4H-SiC [P63mc], Ge on C's site, 4H polytype, hexagonal (h) C site, neutral, 1e20 defects/cm³ | PBEsol (partly with r2SCAN force constants) + T-matrix and Boltzmann transport (remark: the same calculation in r2SCAN missed its lab check) | mean phonon-defect scattering rate from the force-constant change alone (2 THz) 0.098 ns⁻¹ | mean phonon-defect scattering rate from the force-constant change alone (3 THz) 0.52 ns⁻¹ | mean phonon-defect scattering rate from the force-constant change alone (4 THz) 1.8 ns⁻¹ | mean phonon-defect scattering rate from the force-constant change alone (6 THz) 16 ns⁻¹ | mean phonon-defect scattering rate from the force-constant change alone (8 THz) 140 ns⁻¹ | mean phonon-defect scattering rate from the force-constant change alone (12 THz) 69 ns⁻¹